Calculated properties

LDA on r2SCAN+rVV10 geometries gives a substrate-free Hf0.5Zr0.5O2 film 6 cation layers thick, cut parallel to the (001) plane of the monoclinic P21/c crystal (Hf and Zr in alternate planes, 2×1 cell, bare, doped with 1 Ti for Hf per 53 Å² cell, dopants in the second cation layer at the face with the lower vacuum level before doping) (remark: not checked against measurements) an energy to dissolve rutile TiO2 in the host and precipitate monoclinic HfO2 of 0.218 eV per Ti and a ΔE_vac(doped) − ΔE_vac(undoped), both taken as the originally higher-E_vac face minus the originally lower one of 0.01 eV.